LaSF (space group P-6m2)
functional: r²SCAN
shear modulus (Hill average): 42.68 GPa
Young's modulus (Hill average): 111.2 GPa
elastic constant C11: 187.1 GPa
elastic constant C12: 109.4 GPa
elastic constant C13: 31.26 GPa